Calculated properties

Compound  System  Functional  Remark  E_th (thermochemical, 0 K) [eV]
gas-phase dissociative ionization e⁻ + MeOCH2CH2OMe → CH3OCHCH2OCH3⁺ + H + 2 e⁻  parent molecule: 1,2-dimethoxyethane  CCSD(T)//ωB97X-D3(BJ)  -  10.39
gas-phase dissociative electron attachment e⁻ + GeMe3(OSiH3) → GeMe3 + SiH3O⁻  -  B2GP-PLYP-D3(BJ)//ωB97X-D3(BJ)  not checked against measurements  1.71
the gas-phase dissociative ionization e⁻ + Ru(CO)3(NH3) → Ru(CO)2(NH3) + CO⁺ + 2 e⁻  -  B2GP-PLYP-D3(BJ)//ωB97X-D3(BJ)  not checked against measurements  15.78
gas-phase dissociative electron attachment e⁻ + HfCl2(OtBu) → HfCl2⁻ + OtBu  -  PBE0-D3(BJ)//ωB97X-D3(BJ)  not checked against measurements  4.07
gas-phase electron–CF3CH2CHF2 collision process yielding the CHF2CH2CF2⁺ fragment ion, a neutral F atom and 2 free electrons  parent molecule: 1,1,1,3,3-pentafluoropropane  ωB97M-V//ωB97X-D3(BJ)  -  13.31
H⁺ fragment ion production via e⁻ + BH2(AsH3) → BH(AsH3) + H⁺ + 2e⁻ in the gas phase  -  PBE0-D3(BJ)//ωB97X-D3(BJ)  not checked against measurements; a ground state's spin is unsure; a species has a lower, rearranged form; the neutral has a lower form  17.77
gas-phase ion-pair formation e⁻ + InMe2(OSiH3) → InMe(OSiH3)⁺ + CH3⁻ + e⁻  -  PBE0-D3(BJ)//ωB97X-D3(BJ)  not checked against measurements  9.36
gas-phase ion-pair formation e⁻ + Cu(NMe2) → Cu⁺ + NMe2⁻ + e⁻  -  r2SCAN-D4//ωB97X-D3(BJ)  not checked against measurements  9.77
gas-phase dissociative ionization e⁻ + InMe2I → InMeI⁺ + CH3 + 2 e⁻  -  r2SCAN-D4//ωB97X-D3(BJ)  not checked against measurements  9.09
Br⁺ fragment ion production via e⁻ + RuO2Br2 → RuO2Br + Br⁺ + 2e⁻ in the gas phase  -  B2GP-PLYP-D3(BJ)//ωB97X-D3(BJ)  not checked against measurements  13.83
the gas-phase dissociative electron attachment e⁻ + nPrNH2 → CH3CH2CHNH2⁻ + H  parent molecule: propylamine  r2SCAN-D4//ωB97X-D3(BJ)  not checked against measurements  4.10
the gas-phase dissociative electron attachment e⁻ + HfOF2 → HfOF + F⁻  -  r2SCAN-D4//ωB97X-D3(BJ)  not checked against measurements  3.02
reaction ZrCl3Br(g) + e⁻ → ZrCl3⁺(g) + Br⁻(g) + e⁻  -  r2SCAN-D4//ωB97X-D3(BJ)  not checked against measurements  8.74
gas-phase ion-pair formation e⁻ + HfF4(NMe3) → HfF3(NMe3)⁺ + F⁻ + e⁻  -  PBE0-D3(BJ)//ωB97X-D3(BJ)  not checked against measurements  8.95
gas-phase dissociative ionization e⁻ + Zr(NH2)3(NMe2) → Zr(NH2)2(NMe2) + NH2⁺ + 2 e⁻  -  ωB97M-V//ωB97X-D3(BJ)  not checked against measurements  15.37
the gas-phase dissociative ionization e⁻ + Ba(OH) → Ba⁺ + OH + 2 e⁻  -  B2GP-PLYP-D3(BJ)//ωB97X-D3(BJ)  not checked against measurements  9.60
gas-phase ion-pair formation e⁻ + Al(iPr)3 → Al(iPr)2⁺ + iPr⁻ + e⁻  -  B2GP-PLYP-D3(BJ)//ωB97X-D3(BJ)  not checked against measurements  9.20
gas-phase DEA reaction GeH3 + e⁻ → GeH2⁻ + H  -  B2GP-PLYP-D3(BJ)//ωB97X-D3(BJ)  not checked against measurements  1.38
gas-phase dissociative ionization e⁻ + Hf(OMe)4(PH3) → Hf(OMe)4 + PH3⁺ + 2 e⁻  -  r2SCAN-D4//ωB97X-D3(BJ)  not checked against measurements  9.79
gas-phase dissociative electron attachment e⁻ + Al(vinyl)2 → Al(vinyl)⁻ + C2H3  -  ωB97M-V//ωB97X-D3(BJ)  not checked against measurements  2.11
gas-phase dissociative ionization e⁻ + BCl3(PMe3) → BCl2(PMe3) + Cl⁺ + 2 e⁻  -  r2SCAN-D4//ωB97X-D3(BJ)  not checked against measurements  17.51
electron-induced dipolar dissociation of gaseous WO2(OH) into WO2⁺ and OH⁻  -  PBE0-D3(BJ)//ωB97X-D3(BJ)  not checked against measurements  12.41
gas-phase dissociative ionization e⁻ + GaMe2(NHMe) → GaMe(NHMe)⁺ + CH3 + 2 e⁻  -  B2GP-PLYP-D3(BJ)//ωB97X-D3(BJ)  not checked against measurements  9.34
gas-phase ion-pair formation e⁻ + PhOMe → OPh⁻ + CH3⁺ + e⁻  parent molecule: anisole  r2SCAN-D4//ωB97X-D3(BJ)  not checked against measurements  10.41
gas-phase dissociative electron attachment e⁻ + BMe2(AsH3) → BMe(AsH3) + CH3⁻  -  B2GP-PLYP-D3(BJ)//ωB97X-D3(BJ)  not checked against measurements; a ground state's spin is unsure; the neutral has a lower form  3.67
the gas-phase ion-pair formation e⁻ + Ir(N2) → Ir⁻ + N2⁺ + e⁻  -  r2SCAN-D4//ωB97X-D3(BJ)  not checked against measurements  15.29
Br⁻ production by DEA to gas-phase IrOBr2 with IrOBr as the neutral fragment  -  r2SCAN-D4//ωB97X-D3(BJ)  not checked against measurements  -0.43
reaction WO3(g) + e⁻ → WO2⁺(g) + O⁻(g) + e⁻  -  PBE0-D3(BJ)//ωB97X-D3(BJ)  not checked against measurements  13.43
the gas-phase dissociative ionization e⁻ + MoO(NH2)2 → MoO(NH2) + NH2⁺ + 2 e⁻  -  ωB97M-V//ωB97X-D3(BJ)  not checked against measurements; a ground state's spin is unsure  14.81
the gas-phase ion-pair formation e⁻ + SiMeEt → SiEt⁺ + CH3⁻ + e⁻  -  B2GP-PLYP-D3(BJ)//ωB97X-D3(BJ)  not checked against measurements  9.89
the gas-phase ion-pair formation e⁻ + SiF2(NCO) → SiF(NCO)⁺ + F⁻ + e⁻  -  CCSD(T)//ωB97X-D3(BJ)  not checked against measurements  11.13
gas-phase DEA reaction SiFCl2Br + e⁻ → SiCl2Br⁻ + F  -  r2SCAN-D4//ωB97X-D3(BJ)  not checked against measurements  3.59